Computed values

crystal	symmetry	case	theory	result
SrCaSb4	P-1	-0.5% biaxial strain in the (001) plane	PET-OMat-S (machine-learned potential)	strain-induced change in total energy 0.347 meV/atom; average in-plane stress (σ$_{xx}$ + σ$_{yy}$)/2 (tensile > 0) -0.363 GPa
LiCuSc$_2$Se$_4$	I$\bar{4}$2m, no. 121	+5.4% shear, axes [100] and [001]	rev-vdW-DF2	strain-induced change in total energy 2.786 meV/atom; shear stress 0.659 GPa
Ca$_4$MgTe$_5$	Immm, no. 71	(001)-plane biaxial strain: -1%	r2SCAN	strain-induced change in total energy 1.691 meV/atom; average in-plane stress (σ$_{xx}$ + σ$_{yy}$)/2 (tensile > 0) -0.878 GPa
K$_2$TlAsCl$_6$	R3, no. 146	(11$\bar{2}$0)-plane biaxial strain: -0.8%	MACE-MPA-0 (machine-learned potential)	strain-induced change in total energy 0.235 meV/atom; average in-plane stress (σ$_{xx}$ + σ$_{yy}$)/2 (tensile > 0) -0.146 GPa